First-principles data

When Ce5Nb2O12 (C2/m) is calculated with the free ion's multiplets, the free f ion's effective moment at 300 K is 2.6 μB.
We ran the free ion's multiplets on KDy(CO3)2 (C2/c) and found that its free f ion's effective moment at 300 K is 10.6 μB.
When samarium orthoaluminate (SmAlO3) (No. 62) is calculated with the free ion's multiplets, the free f ion's effective moment at 300 K is 1.6 μB.